Calculated properties

We ran HSE06 on the (010) surface of Sr2SbSnP (P21/m) (17.6 Å film) and found that its E_vac − E_VBM is 4.05 eV.

We ran r²SCAN+SOC on NbCuTe2 (010) (P2_1/m) (t_film = 5.7 Å) and found that its E_vac − E_VBM is 4.64 eV.